First-principles data

transition-state theory on rev-vdW-DF2//r2SCAN+rVV10 (no better than guessing on published processes) run on bare W(110) versus amorphous Si3N4 with surface densities of 4.3 nm⁻² NH2 and 4.3 nm⁻² NH, initial uptake of bis(ethylbenzene)molybdenum after the inhibitor trimethoxy(propyl)silane (100 Pa; a full layer wherever it stays), precursor at 10 Pa (remark: this method missed its lab check on sticking probabilities; first steps on ideal surfaces, not a film's selectivity; one patch of a glass that a learned potential made; the slab has a lower form; this approach missed its lab check on selectivity) finished: log10[uptake rate on W(110) / uptake rate on Si3N4] at 150 °C = -3.8